| Compound | Symmetry | Theory | Volume [Å³/atom] |
|---|---|---|---|
| Hf₆GaSn | P-6m2, #187 | DFT (PBE) | 21.0 |
| Cd2SeTe | P3m1 | DFT (PBE) | 33.1 |